Calculated properties

* NbTa3N4O4 (space group Cm): vdW-DF-cx alloy formation enthalpy from the C2/m parent compounds TaNO and NbNO 3.893 meV per atom